When Cr substituting for Ti (site 2 of 2) in HfTi2VO8 (Cmm2) (1 in 4) is calculated with r²SCAN, the lattice constant a is 6.431 Å, the lattice constant b is 6.683 Å, the lattice constant c is 6.079 Å, the mean distance from the doped site to its 6 nearest neighbours is 1.981 Å and the change in volume per atom is 0.865 %.

We ran r²SCAN on the Cl_O defect in tetragonal rutile SnO₂ (1 in 32) and found that its lattice constant a is 4.817 Å, its lattice constant c is 3.228 Å, its mean distance from the doped site to its 3 nearest neighbours is 2.433 Å and its change in volume per atom is 3.240 %.